DFT results

L12 AlNi3, uniaxial strain ∥ [001]: +2%, transverse dimensions constant by EAM (force field) → lowest zone-center optical phonon frequency (negative if imaginary) 206.3 cm⁻¹
tetragonal YLa2Ag (P4/mmm) by GGA-PBEsol → lowest zone-center optical phonon frequency (negative if imaginary) 19.80 cm⁻¹
ZnO (P63mc) by Tersoff (force field) → lowest zone-center optical phonon frequency (negative if imaginary) 34.45 cm⁻¹
CsKLiBi (R3m) by GGA-PBEsol → lowest zone-center optical phonon frequency (negative if imaginary) 53.19 cm⁻¹
tetragonal Co2B (I4/mcm) by r²SCAN → lowest zone-center optical phonon frequency (negative if imaginary) 151.3 cm⁻¹
alpha-GeTe (R3m) by r²SCAN → lowest zone-center optical phonon frequency (negative if imaginary) 106.3 cm⁻¹, Tr(κL)/3 at 300 K 3.479 W m⁻¹ K⁻¹, lattice thermal conductivity perpendicular to the c axis at 300 K 4.250 W m⁻¹ K⁻¹, c-axis lattice thermal conductivity at 300 K 1.936 W m⁻¹ K⁻¹, average κL at 300 K (isotopically pure) 3.582 W m⁻¹ K⁻¹; vs expt.: thermal conductivity 4.4 W/(m K), thermal conductivity 8 W/(m K) (rhombohedral, 300 K, total, p-type with high carrier concentration)
pyrochlore-type Sc2Si2O7, under an applied pressure of 4 GPa by GGA-PBEsol → lowest zone-center optical phonon frequency (negative if imaginary) 39.16 cm⁻¹
hexagonal GaCuS2 (P63/mmc) by SevenNet-l3i5 (machine-learned potential) → lowest zone-center optical phonon frequency (negative if imaginary) 16.30 cm⁻¹
cubic Fe5Zr (F-43m), under an applied pressure of 5 GPa by HISS → lowest zone-center optical phonon frequency (negative if imaginary) 146.6 cm⁻¹
orthorhombic ordered Ba0.5Sr0.5Cu2 (Immm) by GGA-PBEsol → lowest zone-center optical phonon frequency (negative if imaginary) 56.47 cm⁻¹
AlVO4 (F-43m) by PBE0-1/3 → lowest zone-center optical phonon frequency (negative if imaginary) 34.03 cm⁻¹
orthorhombic NaSrBa2 (Cmmm) by GGA-PBEsol (remark: doubtful: it relaxed to a cell whose proportions differ from the given one's by over 8%) → lowest zone-center optical phonon frequency (negative if imaginary) 42.68 cm⁻¹, phonon resistivity ρph perpendicular to c at T = 300 K 56.12 μΩ-cm, phonon-limited resistivity along the c axis at 300 K 113.6 μΩ-cm, electron-phonon coupling strength λ 0.471, electron mean free path at 300 K 5.256 nm